Calculated properties

TiSiC2 in P-4m2, +2% uniaxial strain along [001], other dimensions held by r2SCAN meta-GGA -> energy relative to the unstrained cell 4.559 meV/atom, uniaxial stress, positive in tension 6.351 GPa
NaCaAsO$_4$ in I$\bar{4}$, No. 82 by DFT (PBEsol) (remark: doubtful: two programs disagree under PBEsol) -> hole mass (harmonic mean over directions) 6.658 m_e
Y$_2$HfInN in P4/mmm, No. 123 by SevenNet-0 (machine-learned potential) -> elastic constant C44 32.78 GPa, Poisson's ratio (Hill average) 0.311, longitudinal speed of sound in a polycrystal 4.298 km/s, transverse speed of sound in a polycrystal 2.250 km/s, elastic Debye temperature 272.0 K
B$_5$N$_2$As$_3$ in R3m, No. 160, P = 3 GPa by PET-OMat-S (machine-learned potential) -> lowest optical phonon at the zone centre (negative if imaginary) 93.06 cm⁻¹
Li$_3$PSe$_4$ in P$\bar{4}$3m, No. 215 by SCAN+rVV10 -> mean electron effective mass 0.67 m_e
LuSc2AlO6 in R3 by WC (remark: doubtful: it includes the strain energy of another functional's geometry) -> energy of mixing from LuSc3O6 and LuAl3O6 in the R3 structure 34.62 meV/atom
alpha-V$_2$O$_5$ by optPBE-vdW -> lowest optical phonon at the zone centre (negative if imaginary) 57.72 cm⁻¹
ZrTiVO in Immm, No. 71 by HSE06 hybrid DFT -> volume 13.8 Å³/atom